DFT results

Calculations on Sc6AlN7 (space group R-3) with DFT-r2SCAN yield a reciprocal of the direction-averaged inverse hole effective mass of 0.379 m_0. With DFT-HSE06, we obtain for ZnPbMgSe<sub>3</sub> (space group #156) (on the lattice of MgHgZnSe3) an average nearest-neighbor distance of 2.517 Å and an avg. NN distance at the Pb site (4 neighbors) of 2.838 Å. With DFT-HSE06, we obtain for Nb<sub>4</sub>N<sub>4</sub>S<sub>3</sub>O (space group #1) a volume of 13.5 Å³ per atom. With MACE-MPA-0+D3(BJ) (machine-learned potential), we obtain for Zr<sub>2</sub>La<sub>2</sub>O<sub>5</sub>Te<sub>2</sub> (space group #139) (at 9 GPa) a volume of 18.8 Å³ per atom. Calculations on NiFe<sub>2</sub>Mn (space group #139) (+2% biaxial strain in the (001) plane) with DFT-r2SCAN (remark: doubtful: it relaxed to a cell whose proportions differ from the given one's by over 8%) yield a magnetic moment per atom of 2.45 μB/atom. Calculations on AlZnBO<sub>4</sub> (space group #82) (at 4 GPa) with DD-r2SCANH yield a calculated energy gap of 8.25 eV. With DFT-r2SCAN, we obtain for MnCdSe2 (space group R-3m) (on the lattice of MnHgSe2) a magnetic moment per atom of 0.78 μB/atom. With DFT-r2SCAN, we obtain for AlGa<sub>3</sub>InN<sub>5</sub> (space group #160) (-1.6% biaxial strain in the (0001) plane) a strain energy of 8.039 meV atom⁻¹ and a mean in-plane normal stress in the tension-positive convention of -6.890 GPa. With PET-OMAD-S (machine-learned potential), we obtain for AlAgMg<sub>2</sub>Se<sub>4</sub> (space group #121) (+0.8% biaxial strain in the (001) plane) a strain energy of 0.493 meV atom⁻¹ and a mean in-plane normal stress in the tension-positive convention of 0.383 GPa. With DFT-r2SCAN, we obtain for Pb4Cd2Se5S (space group C2/m) (remark: doubtful) an orientationally averaged electronic relative permittivity ε<sub>r</sub>,∞ of 13.83 and a direction-averaged n(0) of 3.719. Calculations on gamma-titanium aluminide (space group #123) with DFT-PBEsol yield a frequency of the lowest Γ-point optical mode (negative values denote imaginary frequencies) of 272.2 cm-1. With PBE0, we obtain for Hg<sub>4</sub>MgSe<sub>2</sub>Te<sub>3</sub> (space group #160) a calculated minimum direct energy gap of 0.597 eV. With vdW-DF3-opt1, we obtain for TlSe-type GaInTe<sub>2</sub> a calculated energy gap of 0.00 eV. Calculations on InScLa (space group #129) with DFT-PBEsol yield a ρ<sub>0λ</sub> within the basal plane of 17.77 10⁻¹⁶ Ω m², a ρ<sub>0λ</sub> along c of 10.18 10⁻¹⁶ Ω m² and a ν<sub>H</sub> of 0.427. With DFT-PBEsol, we obtain for PbIrScMg (space group #216) a volume of 18.2 Å³ per atom. With MS0, we obtain for BaTaNO2 (space group P4mm) a volume of 14.4 Å³ per atom.